actinium bismuth sulfide AcBi$_3$S$_6$ (P2$_1$/m, no. 11); the study of doping limits (r2SCAN, against HSE06's band edges); n-type doping limit below the conduction-band bottom: 0.27 eV
GaPSZn (R3m, no. 160); the study of doping limits (r2SCAN, against HSE06's band edges); n-type doping limit below the conduction-band bottom: 0.71 eV